At the PBE+U level, trigonal Ag$_{14}$Fe$_2$O$_9$ [P-3] shows an atomic volume of 15.1 A^3/atom.
At the Tersoff (force field) level, rhombohedral ordered Ge$_{0.125}$Si$_{0.875}$ [R3] (-1.5% biaxial strain parallel to (0001)) shows an atomic volume of 18.3 A^3/atom.